DFT results

Compound  Symmetry  Functional  Largest screened d-shell local moment in the paramagnetic phase [μB]  Maximum short-time (τ = 0) d-shell moment [μB]  QP mass enhancement
hexagonal TiZrCSe  P$\bar{6}$m2  PBEsol+DMFT  0.080  1.554  1.119
alpha-NiS  P6$_3$/mmc  PBEsol+DMFT  0.183  1.086  1.462
orthorhombic Al$_2$CoY  Cmcm  PBEsol+DMFT  0.130  1.368  1.156
monoclinic V$_4$Ta$_2$N$_3$  C2/m  PBEsol+DMFT  0.172  1.822  1.276